Simulation summary

Compound & Symmetry & Case & Theory & Minimum N-Al distance [Å] \\
\hline
CuAl2 & I4/mcm & interstitial N paired with Mn substituting for Cu, θ-type cell of 96 sites, r = 5.69 Å, zero common host neighbours, 4 Al around N & DFT-r2SCAN & 1.88 \\